## Rb2LiNp3S8 (P1)
r2SCAN+rVV10 results
volume magnetization μ_0M: 0.22 T

## YSc2GaC (P4/mmm)
DFT (r2SCAN) results
stiffness coefficient c11: 222 GPa
stiffness coefficient c12: 47.9 GPa
stiffness coefficient c13: 29.8 GPa
stiffness coefficient c33: 225 GPa
stiffness coefficient c44: 71.1 GPa
stiffness coefficient c66: 89.6 GPa

## Sc2Pd6Al (R-3m)
DFT (r2SCAN) results
real relative permittivity (n² − k²) at 633 nm: 3.7
Im(ε) at 633 nm: 25

## Sc8GaSn2 (C2/m, #12)
DFT (r2SCAN) results
⟨V_Bader⟩(Sc): 16.9 Å3
⟨V_Bader⟩(Ga): 38.2 Å3
⟨V_Bader⟩(Sn): 41.1 Å3

## Ca2Pt4AlGe3 (P-4m2, #115)
DFT (r2SCAN) results
⟨V_Bader⟩(Ca): 13.3 Å3
⟨V_Bader⟩(Pt): 25.7 Å3
⟨V_Bader⟩(Al): 7.0 Å3
⟨V_Bader⟩(Ge): 16.3 Å3

## Tl5AmS4 (C2/m, #12)
r2SCAN+rVV10 results
thallium 6s occupation number per atom: 1.7
centroid of the occupied Tl 6s PDOS (E_F = 0): -4.96 eV
thallium 6p occupation number per atom: 1.1
americium 6d occupation number per atom: 2.0
americium 5f occupation number per atom: 6.4
centroid of the occupied Am 5f PDOS (E_F = 0): -0.93 eV

## Rb2Cu2MnTe4 (C2/m, #12)
r2SCAN+rVV10 results
copper site moment: -0.04 μ_B
manganese site moment: 3.97 μ_B

## PdIn (P213)
DFT (r2SCAN) results
⟨V_Bader⟩(Pd): 18.9 Å3
⟨V_Bader⟩(In): 16.9 Å3

## Zr2ZnAl (P4/mmm, #123)
DFT (r2SCAN) results
Zr 4d contribution to N(E_F) in states per eV per Zr atom: 1.25
Zn 3d contribution to N(E_F) in states per eV per Zn atom: 0.014
Al 3p contribution to N(E_F) in states per eV per Al atom: 0.33

## Zr2NiC (Cmcm)
DFT (r2SCAN) results
volume-normalized absorption cross section of a small nanosphere in water (400–700 nm): 14 μm²/μm³
volume-normalized absorption cross section of a small nanosphere in water (700–1350 nm): 5.7 μm²/μm³

## PbZn(SO4)2 (R-3, #148)
DFT (r2SCAN) results
principal component of the electric field gradient at the lead site: 6.76 ×10²¹ V/m²
quadrupole asymmetry parameter for lead: 0.00
principal component of the electric field gradient at the zinc site: -0.88 ×10²¹ V/m²
quadrupole asymmetry parameter for zinc: 0.00
abs(C_Q) for Zn: 2.60 MHz
highest Zn NQR frequency: 0.781 MHz

## RbK2(CO3)2 (R-3m)
DFT (r2SCAN) results
L* (CIELAB colour): 22
color coordinate a*: 14
b* value: 7
metric chroma C*_ab: 15

## CsK3Na2As2 (P3m1)
r2SCAN+rVV10 results
effective mass of electrons: 0.17 mₑ

## Y8PtCu2 (C2/m)
DFT (r2SCAN) results
G-modulus: 20.6 GPa
Young's modulus E: 55.0 GPa
Poisson's ratio (μ): 0.33
ρ_calc: 5.96 g/cm³
bulk modulus: 54.7 GPa
universal anisotropy: 2.7

## Nb2Ni2Sn (Cmmm, #65)
DFT (r2SCAN) results
abs(C_Q) for Ni: 13.3 MHz
highest Ni NQR frequency: 7.40 MHz
principal component of the electric field gradient at the tin site: 14.1 ×10²¹ V/m²
quadrupole asymmetry parameter for tin: 0.42

## V5Cr4Rh (P4/mmm, #123)
DFT (r2SCAN) results
unscreened Drude plasma frequency ħω_p: 4.06 eV
minimum unscreened ħω_p over polarizations: 3.15 eV
lowest plasmon energy: 10.42 eV
opaque-surface solar absorptance α_sol: 40 %
daylight transmittance of a 10 nm film: 13 %
bandwidth of hyperbolic dispersion: 0.00 eV